Within PW91, C15 Al2Sc is found to have a lowest optical phonon at the zone centre (negative if imaginary) of 158.8 cm⁻¹.
Within GGA-PBEsol, orthorhombic AlGa2As3 (Imm2) (ε_[010] = +2%, uniaxial) is found to have a lowest optical phonon at the zone centre (negative if imaginary) of 75.07 cm⁻¹.
Ni3Al4 (C2/m) was studied in GGA-PBEsol, where its lowest optical phonon at the zone centre (negative if imaginary) equals 124.5 cm⁻¹.
rhombohedral Hg7S4Se3 (R3m) was studied in PET-MAD-S 1.6+D3(BJ) (machine-learned potential), where its lowest optical phonon at the zone centre (negative if imaginary) equals 13.02 cm⁻¹.